Computed values

With DFT (LDA), we obtain for beta-InSe (P63/mmc) (+1% uniaxial strain along [0001]) a frequency of the lowest Γ-point optical mode (negative values denote imaginary frequencies) of 21.06 cm⁻¹.
Calculations on a 2D form of ZnCl₂ with HSEsol yield a calculated electronic band gap of 6.19 eV.